Calculated properties

Compound	Space group	Method	Elastic stiffness c33 [GPa]	Elastic stiffness c44 [GPa]	Hill-averaged Poisson ratio	Speed of sound (longitudinal, polycrystalline) [km/s]	Shear sound speed (polycrystalline) [km/s]	Debye temperature derived from elastic moduli [K]
YRhCuSi2	I-4m2	HSE06	233.4	82.21	0.299	5.945	3.184	420.1